DFT results

tetragonal (P42/nmc) Hf0.5Zr0.5O2 with La on 3.12% of the cation sites and P on 3.12% of the cation sites (stress-free, one quasi-random Hf15Zr15LaPO64 cell) was studied in DFT (r2SCAN) (remark: the same calculation in r2SCAN+rVV10 missed its lab check; the tetragonal cell has distorted in this method), where its ΔE relative to the polar Pca2_1 phase equals -22.2 meV per formula unit.